First-principles data

Calculations on interstitial O near the a-HfO<sub>2</sub>/a-InGa<sub>3</sub>Zn<sub>2</sub>O<sub>8</sub> interface (0.0 Å into the amorphous HfO2 from interface 2, bonded to 2 O at charge +2, bonded to 2 Hf + 1 In + 1 Zn at charge -2) with TASK (remark: one site in one model; a metastable level in HSE06; the glass itself may hold the carrier; includes a wider rearrangement of the stack; the defect moves or rebonds away from this site; not converged with the cell's size; the same calculation in HSE06 missed its lab check) yield a (-1/-2) charge transition level above the VBM of amorphous InGa<sub>3</sub>Zn<sub>2</sub>O<sub>8</sub> of 0.21 eV.

With r²SCAN, we obtain for P on O's site in beta-Ga2O3 in C2/m (charge +1, at a 3-fold site of O, Cs symmetry, atom: the defect's P, with 1 O and 3 Ga as neighbours) an Einstein wavenumber ν̃_E in the stiffest direction with the remaining atoms held fixed of 486 1/cm, a single-atom vibrational frequency along the axis of intermediate stiffness with all other atoms frozen of 452 1/cm and an Einstein wavenumber along the softest principal axis (all other atoms fixed) of 450 1/cm.

With harmonic transition-state theory on r²SCAN+rVV10//rev-vdW-DF2, we obtain for the reaction Ru(EtCp)(dmpd)* → Ru(cyclo[C(CH2CH3)CCHCHCH])(dmpd)* + H* on Ru(10-15) precovered with 11.8 H per nm² (1.69 nm² cell, dmpd: 2,4-dimethylpentadienyl) (remark: the same calculation in rev-vdW-DF2 missed its lab check on clean surfaces' barriers; the barrier may be far too high, as the path may not begin at the reactant's lowest pose; may be too fast, as any rise to the separated fragments isn't counted) a base-10 logarithm of the forward reaction rate constant in s⁻¹ at 200 °C of 4.5, a base-10 logarithm of the forward reaction rate constant in s⁻¹ at 300 °C of 6.0, a base-10 logarithm of the forward reaction rate constant in s⁻¹ at 400 °C of 7.1 and a base-10 logarithm of the reaction probability per incident gas molecule at 300 °C, if not blocked by the layer of 0.0.

Calculations on a vacancy on the Ga site near the interface of HfO<sub>2</sub> and GaAs (110) (5.0 Å into the GaAs from interface 2, the lower (110) face of GaAs against HfO2, at a site bonded to 4 As) with HISS (remark: one site in one model; a metastable level in HSE06; the defect moves or rebonds away from this site; a broken-symmetry spin state; the same calculation in HSE06 missed its lab check) yield a (0/-1) charge transition level above the VBM of GaAs of 0.18 eV.